First-principles data

compound, space group, case, theory, remark, result
vacuum-separated Hf0.5Zr0.5O2 (110) slab containing 16 cation layers and constructed from the monoclinic structure (space group P21/c), -, "interleaved Hf and Zr atomic planes, adsorbate-free", r2SCAN+rVV10, not checked against measurements, mean bond length in cation layer 13 (counted from the face with the higher vacuum level) 2.132 Å; mean bond length in cation layer 14 (counted from the face with the higher vacuum level) 2.126 Å; mean bond length in cation layer 15 (counted from the face with the higher vacuum level) 2.130 Å; mean bond length in cation layer 16 (counted from the face with the higher vacuum level) 2.072 Å
ZnGaInO4, P2/m, "pair made of a Li substitutional on Zn and an O vacancy, Ga and Zn ordered in rows, charge 0, spin 1/2, on the O site with 3 In and 1 Zn at a mean 2.12 Å, about Cs symmetry, nucleus: Zn with 4 O at 1.97 to 2.03 Å, 4.85 Å from the atom with the most spin", DD-PBE0 on HSE06 geometries, this charge is never the stable one; the isotropic part lacks core polarization, isotropic ⁶⁷Zn hyperfine coupling a 9.70 MHz; axial ⁶⁷Zn hyperfine coupling b (A∥ = a + 2b) 0.36 MHz
amorphous Ga2O3, -, "Ga atom (bonded to 4 O; to 5 O without the defect; 2.19 Å from the defect) at an O vacancy holding one H (charge -1; as H on metal; the missing O was bonded to 4 Ga; nearest metals Ga at 1.9 Å, Ga at 2.1 Å, Ga at 2.2 Å, Ga at 2.3 Å and Ga at 3.2 Å)", HSE06 on r2SCAN geometries, "such values missed their lab check; a learned potential made the glass; metals trap two of the electrons, and in HSE06 such forms are almost never as stable as charge +1", quadrupole coupling C_Q of ⁷¹Ga 28.1 MHz
a-SiO2 (4.1 OH/nm²), -, "reaction O-H* + Ru(EtCp)2 → O-Ru(EtCp)* + EtCpH (Ru(EtCp)2 = bis(ethylcyclopentadienyl)ruthenium) at a full inhibitor layer of (3-aminopropyl)triethoxysilane (bound by APTES + H* → SiC7H18NO2* + C2H6O; 1.4 per nm²), A = 1.45 nm² per cell", r2SCAN+rVV10, not checked against measurements; an unconfirmed saddle; one patch of a glass that a learned potential made; the slab has a lower form, transition-state energy (relative to the separated reactants) 1.78 eV; activation barrier (from the adsorbed state) 2.65 eV
an adlayer of NH on Si-terminated TaSi2(10-12), -, 1.53 nm² cell, rev-vdW-DF2, -, work function (0.7 per nm²) 4.78 eV; mean Bader charge per adsorbate (0.7 per nm²) -1.27 e
wurtzite GaN with Sc on 25% of the cation sites, -, "stress-free, one quasi-random Ga36Sc12N48 cell", r2SCAN+rVV10, -, lattice constant a 3.267 Å; lattice constant c 5.192 Å
wurtzite AlN co-doped with Be (16.7% of cation sites) and Hf (16.7% of cation sites), -, "zero stress, one Al32Be8Hf8N48 special quasirandom structure (SQS), single-domain", r2SCAN, not checked against measurements, elastic constant C11 310 GPa; elastic constant C12 135 GPa; elastic constant C13 128 GPa; elastic constant C33 268 GPa; elastic constant C44 109 GPa
monoclinic ZrO2, -, "Sb substitutional on Zr, net charge +1 e", HSE06 (partly with r2SCAN force constants) + T-matrix, not checked against measurements; the defect's scattering is probably a little low; a weak resonance can come from the cell's size; the host's anharmonic force constants fit less well than usual, resonant phonon-scattering frequency 2.2 THz
wurtzite-type AlN with gallium substituted on 66.7% of the cation sites, -, "zero stress, one Ga32Al16N48 special quasirandom structure (SQS), single-domain", r2SCAN+rVV10, not checked against measurements, elastic constant C11 378 GPa; elastic constant C12 138 GPa; elastic constant C13 100 GPa; elastic constant C33 405 GPa; elastic constant C44 103 GPa
vitreous HfO2, -, "reaction Hf-O + NH3 → Hf-NH2 + H-O of one molecule with one Hf-O bond, for one 3.55 Å bond chosen for a low-energy transition state, attacked Hf bonded to 6 O, leaving O bonded to 3 Hf at 85°, 95° and 126° to that bond", transition-state theory on r2SCAN+rVV10, not checked against measurements; a learned potential made the glass; other bonds change too; the search is unsure in glasses with a metal; the attacked bond doesn't fully break; no tunnelling or back reaction, "log10 of the rate constant in s⁻¹ (once the molecule is beside the bond, 400 °C) 11.1; log10 of the rate constant in s⁻¹ (once the molecule is beside the bond, 900 °C) 12.1"
β-Si3N4(0001) with 6.0 NH2 and 6.0 NH per nm², -, "W atom (in F5H5HfN3W; bonded to N and 5 F) of the adsorbed product of the step Hf-N-H* + WF6 → Hf-N-WF5* + HF (earlier: HfCl4 binds at N-H and loses Cl as HCl, then NH3 replaces the grafted group's Cl with NH2, releasing HCl (three times)), coverage 0.67 per nm²", PBEsol ΔSCF on r2SCAN+rVV10 geometries, "its lab check passed, but had no case like this; its calibration, in a metal, may not carry over; the product may have lower forms; less sure, as electrons probably drifted into a level that the hole pulls down; functionals disagree widely; less sure for a transition metal in a compound", "core-level W 4f7/2 binding energy (from the vacuum level of the adsorbate-free surface, calibrated to one measured line) 38.91 eV"
organosilicate glass (SiCOH) with one methyl group to each Si (modelled as Si22C22O33H66), -, "reaction Si-CH3 + HCl → Si-Cl + CH4 of one molecule with one Si-CH3 bond, at one 1.84 Å bond picked as typical, with the attacked Si bonded to 3 O and 1 C, and the leaving C to 3 H and 1 Si at angles of 109°, 112° and 112° to the bond", r2SCAN on r2SCAN+rVV10 geometries, not checked against measurements; the glass is a bond-switching model, energy of the molecule beside the bond before it reacts (relative to the free gas and the empty glass) -0.28 eV
gaseous Ru(allyl)2(cod), -, "name: bis(allyl)(1,5-cyclooctadiene)ruthenium", ωB97X-D3(BJ), -, shortest Ru-C distance (center to ligand) 2.169 Å; longest Ru-C distance (center to ligand) 2.237 Å; allyl-Ru-allyl angle 107 degrees; allyl-Ru-cod angle 127 degrees
diamond cubic Si, Fd-3m, "interstitial Mn, charge +1, spin 2, about C3v symmetry, nucleus: Si with 4 Si at 2.36 to 2.41 Å and 1 Mn at 2.73 Å, 2.73 Å from the atom with the most spin, mean of 3 alike", r2SCAN on HSE06 geometries, the isotropic part lacks core polarization, isotropic ²⁹Si hyperfine coupling a -3.71 MHz; axial ²⁹Si hyperfine coupling b (A∥ = a + 2b) -1.86 MHz
"Fe–Se pair (neutral atoms, isolated)", -, "lowest-energy state found, with respect to the isolated atoms", scalar-relativistic Hartree-Fock, not checked against measurements, interaction energy (1.2 Å apart) 44.60 eV; interaction energy (1.3 Å apart) 29.09 eV; interaction energy (1.4 Å apart) 18.60 eV; interaction energy (1.5 Å apart) 11.71 eV; interaction energy (1.6 Å apart) 7.138 eV; interaction energy (1.8 Å apart) 2.135 eV
pristine Cu(111), -, "reaction HfCp(NMe2)3 → C11H22HfN3* + H* (by C-H scission; HfCp(NMe2)3 = (cyclopentadienyl)tris(dimethylamido)hafnium) at a full inhibitor layer of pyrrole (bound by pyrrole → C4H4N* + ½ H2; 4.0 per nm²), less one molecule per cell,, lateral cell area 1.48 nm², under 10 Pa of gas", transition-state theory on rev-vdW-DF2//r2SCAN+rVV10, not checked against measurements; with estimated vibrations, Arrhenius activation energy of the reaction from the adsorbed state (250 °C) 0.52 eV; log10 of the rate constant of the reaction from the adsorbed state in s⁻¹ (250 °C) 7.7; log10 of the reaction probability per collision (250 °C) -3.3
a-Ga-Zn-O (Ga:Zn = 1:5) containing an Cl_i defect, -, "charge -1, as a chloride ion, with Cl bonded to Zn at 2.38 Å, Zn at 2.42 Å, Zn at 2.57 Å, Zn at 2.74 Å", r2SCAN, a learned potential made the glass, "highest harmonic wavenumber of the defect's atoms, with the host held 251 cm-1; Bader charge of that Cl -0.67 e"
the reaction cyclo[CH2CHCHCHCHCH]* → C6H6* + H* on Ru(10-11), -, -, harmonic transition-state theory on r2SCAN+rVV10//rev-vdW-DF2, the same calculation in rev-vdW-DF2 missed its lab check on barriers; the saddle is mainly another motion than the bond's breaking, "log10 of the forward rate constant in s⁻¹ (200 °C) 10.6; log10 of the forward rate constant in s⁻¹ (300 °C) 10.9; log10 of the forward rate constant in s⁻¹ (400 °C) 11.1; log10 of the backward rate constant in s⁻¹ (300 °C, per site at unit coverages) 2.0"
amorphous Al2O3 with 7.2 OH per nm², -, "MoCl5 adsorbed, 1.11 nm² cell", transition-state theory on HSE06-D3(BJ)//r2SCAN+rVV10, not checked against measurements; includes a rearrangement of the surface; one patch of a glass that a learned potential made; the reference surface relaxed to a lower form; the slab has a lower form, Arrhenius activation energy of molecular desorption (250 °C) 2.26 eV; log10 of the rate constant of molecular desorption in s⁻¹ (150 °C) -9.2; log10 of the rate constant of molecular desorption in s⁻¹ (250 °C) -4.0; log10 of the rate constant of molecular desorption in s⁻¹ (350 °C) -0.5; log10 of the rate constant of molecular desorption in s⁻¹ (450 °C) 2.0
N on O's site in amorphous In-Ga-Zn oxide (In:Ga:Zn = 1:2:1), -, "at an O site originally bonded to Ga at 1.84 Å, Zn at 1.92 Å, In at 2.10 Å, Fermi level at the conduction band minimum, against ½N2 and ½O2", r2SCAN, "a learned potential made the glass; not checked against measurements, and a related check on crystals missed; one site in one model", formation energy (charge +1) 5.88 eV
clean anatase-TiO2(101) slab, -, "Cl atom (in Cl3Hf; bonded to Hf) of the adsorbed product of the step HfCl4 → HfCl3* + Cl*, adsorbed at a surface density of 0.86 × 10¹⁴ per cm²", r2SCAN+rVV10, the product may have lower forms, bond length Cl-Hf 2.34 Å; height above the adsorbate-free surface's top heavy atom 2.9 Å
"e + MoO2FCl → O + MoOFCl+ + 2e (dissociative ionization, gas phase)", -, -, ωB97M-V//ωB97X-D3(BJ), not checked against measurements, thermochemical threshold energy at 0 K 15.37 eV
cleavage of surface-bound acetylacetonate into adsorbed CH3C(O)CHC(CH2)O and one hydrogen adatom on the (0001) face of Co, -, acac: acetylacetonate, rev-vdW-DF2, this method missed its lab check, activation barrier from the adsorbed reactant 0.85 eV
gas-phase reaction MoOCl2 → MoOCl + Cl, -, -, a collision-limit estimate on PBE0-D3(BJ) with Lindemann falloff, not checked against measurements, "log10 of an upper bound on the rate constant in s⁻¹ (300 °C, in 100 Pa of N2) -25.2"
Pca21-phase Hf0.5Zr0.5O2 doped with 6.25% Al and 6.25% Y (cation-site basis) and containing 3.12% compensating O vacancies (O-site basis), -, "zero stress, single Hf14Zr14Al2Y2O62 SQS, single domain, axis 1 ∥ long axis, axis 3 ∥ P (fluorite reference)", PBEsol, not checked against measurements, elastic constant C44 57 GPa; elastic constant C55 51 GPa; elastic constant C66 94 GPa
third transition state in the aqueous cleavage of the Si-H bond of Si(GeH3)(OH)2-H (a cluster model of SiGe) by F⁻, -, "3 further explicit waters, etchant at 1 mol/L, associative path; at this point: H transfer", ωB97M-V/SMD//B3LYP-D4, -, intrinsic atomic orbital charge on the central Si 1.61 e; intrinsic atomic orbital charge on the leaving H -0.60 e
"copper interstitial in hydrogenated SiCN glass, 39 at.% hydrogen", -, "charge state 0, averaged over the lowest-energy site in each cell", DD-PBE0 on r2SCAN geometries, not checked against measurements; the glass is a bond-switching model, solution energy (against a free Cu atom) -1.07 eV
Al replacing Ru at the coincidence heterointerface of RuAl(110) and the N-terminated (111) face of TiN, -, "single antisite per 1.64 nm², domain-matched 13:21 in surface cells, rotated 11.3°, residual strain of 1.7% and -1.2% in the TiN", RPBE, "not checked against measurements; an idealized interface, with no sites tried inside the TiN", segregation energy from a substitutional site in bulk RuAl (negative if bound) (most stable site) -1.28 eV
wurtzite-type ZnO with beryllium substituted on 25% of the cation sites, -, "(0001) film, equibiaxial strain 0%, one SQS realization (Zn36Be12O48), single polarization domain", r2SCAN+rVV10, not checked against measurements, elastic constant C11 245 GPa; elastic constant C12 134 GPa; elastic constant C13 116 GPa; elastic constant C33 252 GPa; elastic constant C44 51 GPa
gas-phase dissociative electron attachment e⁻ + Ti(NCO)(OMe)3 → Ti(OMe)3 + NCO⁻, -, -, PBE0-D3(BJ)//ωB97X-D3(BJ), not checked against measurements, thermochemical threshold energy at 0 K 0.92 eV
layered hexagonal (held flat) ZnO with uncompensated vacancies on 4.17% of the O sites, -, "stress-free, Zn48O46 cell", r2SCAN+rVV10, not checked against measurements, lattice constant a 3.384 Å; lattice constant c 4.461 Å
"NH2/NH3-terminated AlN(0001), with NH2 on 3/4 and NH3 on 1/4 of the topmost Al atoms", -, "reaction N-H* + Hf(MeCp)2Me2 → N-Hf(MeCp)2Me* + CH4 (with that N pulled off the surface in the product's settled form, so that the unit has no bond to the surface; Hf(MeCp)2Me2 = dimethylbis(methylcyclopentadienyl)hafnium), A = 1.00 nm² per cell", r2SCAN+rVV10, "a product has no bond to the surface, and might desorb; the polar slab has an unscreened field", length of the new Hf-N bond in the product 2.37 Å